Simulation summary

Compound & Case & Method & Remark & Result \\
\hline
CH₃C(C)CHC(CH₃)CHO on Ru(0001) & - & optB88-vdW//rev-vdW-DF2 & the same calculation in rev-vdW-DF2 missed its lab check & formation energy w.r.t. CH₄(g) + H₂O(g) + H₂(g) 5.10 eV \\
HCOO on Mo(110) & - & optB88-vdW//rev-vdW-DF2 & the same calculation in rev-vdW-DF2 missed its lab check & formation energy w.r.t. H₂O(g) + CH₄(g) + H₂(g) -0.26 eV \\
Ir(C₂H₄) adsorbed on Ir(111) already carrying 3.9 I adatoms per square nanometre & slab cell with a surface area of 1.03 nm² & r²SCAN+rVV10//rev-vdW-DF2 & the same calculation in rev-vdW-DF2 missed its lab check on clean surfaces & formation energy w.r.t. Ir(s) + CH₄(g) + H₂(g) 2.31 eV; ΔE_ads relative to the clean surface (positive = weaker adsorption) 0.11 eV \\
substitutional Cl at the O site in low-density amorphous InGaZnO₄ (ρ = 5.24 g/cm³) & O site with bond lengths of 1.99, 2.00 Å (O–Zn) and 2.05, 2.16 Å (O–In) before defect formation, ε_F at the CBM, μ = ½E(Cl₂) and ½E(O₂) & DD-PBE0 & a learned potential made the glass; not checked against measurements; one site in one model; the ion has left its site, so it's more like an interstitial near a neutral vacancy & defect formation energy E^f[X^q] for q = -1 2.24 eV \\
AlCl2 adsorbed on Rh(111) & - & r²SCAN+rVV10//rev-vdW-DF2 & the same calculation in rev-vdW-DF2 missed its lab check; some starts fell apart, so it may be short-lived; the slab's lower magnetic state isn't used & formation energy w.r.t. Al(s) + HCl(g) + H₂(g) -4.37 eV \\
Nb(N(CH₃)₂) adsorbed on Si-terminated NbSi₂(10-12) & - & r²SCAN+rVV10//rev-vdW-DF2 & the same calculation in rev-vdW-DF2 missed its lab check & formation energy referenced to solid Nb and gas-phase CH₄, NH₃ and H₂ 0.68 eV \\
near-interface oxygen vacancy in a-HfO₂/a-In₃GaZn₂O₈ & at a depth of 0.5 Å in amorphous In₃GaZn₂O₈ from interface 1, with 1 Ga, 1 Hf and 1 Zn nearest neighbors, E_F = E_VBM of a-In₃GaZn₂O₈, relative to molecular O₂ & HISS & one site in one model; not checked against measurements & E^f (q = +1) 2.42 eV; E^f (q = 0) 4.09 eV \\
N on O's site in amorphous In-Ga-Zn oxide (In:Ga:Zn = 1:4:1) & at an O site originally bonded to Ga at 1.88 Å, Ga at 1.89 Å, Ga at 2.00 Å, Fermi level at the conduction band minimum, against ½N2 and ½O2 & HISS & a learned potential made the glass; not checked against measurements, and a related check on crystals missed; a single hole may be bound too weakly; one site in one model; may include the glass's own relaxation & defect formation energy E^f[X^q] for q = 0 5.22 eV \\
SiCl₂I on the Si/Ti-terminated C54 TiSi₂(131) surface (a < b < c setting) & - & RPBE//rev-vdW-DF2 & the same calculation in rev-vdW-DF2 missed its lab check & formation energy with HCl(g), SiH₄(g), HI(g) and H₂(g) as reference species -3.30 eV \\
oxygen interstitial (O_i) in a-In-Ga-Zn-O with In:Ga:Zn = 3:2:1 & site where it relaxes to a peroxide ion in the 0 charge state, one O coordinated to In at 2.10 and 2.12 Å, the other to Zn at 2.18 Å and In at 2.21 Å, Fermi level at the CBM, relative to ½O₂ & r2SCAN meta-GGA & a learned potential made the glass; not checked against measurements, and a related check on crystals missed; one site in one model & defect formation energy E^f[X^q] for q = 0 0.75 eV; defect formation energy E^f[X^q] for q = -2 -0.78 eV \\
CH adsorbed on Si-terminated ZrSi2(021) (axes c < a < b) & - & rev-vdW-DF2 & this method missed its lab check & formation energy ΔE_f with respect to gaseous CH₄ and H₂ 0.69 eV \\
interstitial H in amorphous Ga-Zn oxide (Ga:Zn = 5:1) & mean over sites, Fermi level at the conduction band minimum, against ½H2 & HSE06 hybrid DFT & a learned potential made the glass; not checked against measurements & defect formation energy E^f[X^q] for q = +1 0.04 eV; ΔE_f for q = -1, considering only hydridic H for q = -1 0.58 eV \\